Computed values

| Formula | Symmetry | System | Functional | Result |
|---|---|---|---|---|
| Pd3SnO8 | P21/m, No. 11 | - | DFT-r2SCAN | mean atomic volume 12.2 Å3/atom |
| Mg3Ga2Te4 | I41/amd | - | r2SCAN+rVV10 | shear elastic modulus 16 GPa; modulus of elasticity 43 GPa |
| SrAg2GeS4 | I-42m, No. 121 | - | DFT-HSE06 | calculated smallest direct band-gap energy Eg,dir 1.92 eV |
| BaLaLuTiO6 | Pc | - | DFT-r2SCAN | crystallographic density Dx 7.20 g/cm^3; E_compound − E_competing phases 18 meV/atom; crystal binding energy relative to isolated atoms 6.78 eV atom⁻¹ |
| Ta4W3Sn | Im-3m, No. 229 | (110) facet | r2SCAN+rVV10 | γ_surf 2.80 J m-2 |
| Cs2RbAg2GaS4 | P21/c, No. 14 | - | DFT-HSE06 | calculated smallest direct band-gap energy Eg,dir 3.18 eV |
| Cs2NiTe2 | Pbam, No. 55 | temperature: 600, bands: hse06, carriers: electrons, doping: 21 | perturbation theory (r2SCAN) | electronic dielectric constant supplied to AMSET 6.8 |
| TiNb2 | P21/m, No. 11 | - | r2SCAN with the coupling to phonons | Sommerfeld coefficient γ (r2SCAN, SOC-corrected where applicable) 20.69 mJ/(mol K²) |
| Cu3Mg2SbO6 | R-3c, No. 167 | - | DFT-r2SCAN | K0 131 GPa |
| Na2W2O7 (sodium ditungstate) | Pnma, No. 62 | - | DFT-r2SCAN | clamped-ion dielectric permittivity ε(∞) 4.31; wavenumber of the lowest optical phonon at the Γ point 13 1/cm; maximum zone-center phonon frequency with LO-TO splitting 971 1/cm; mean polar phonon frequency 63 1/cm |
| ZnZr6S4 | Cmcm, No. 63 | - | DFT-r2SCAN | shear elastic modulus 50 GPa; modulus of elasticity 132 GPa |
| HfZrO4 (HZO) | P-1, No. 2 | - | Boltzmann equation in r2SCAN | wave-like tunneling fraction of the lattice thermal conductivity at room temperature from the Boltzmann transport equation with r2SCAN 4.00 %; ratio of maximum to minimum directional lattice thermal conductivity at room temperature from the Boltzmann transport equation with the r2SCAN functional 1.33; minimum principal component of κph(300 K) from the BTE at the r²SCAN level 8.34 W m-1 K-1; mean relative phonon linewidth at room temperature (r2SCAN) 1.5 %; average κL (r2SCAN, 300 K) 9.96 W m-1 K-1 |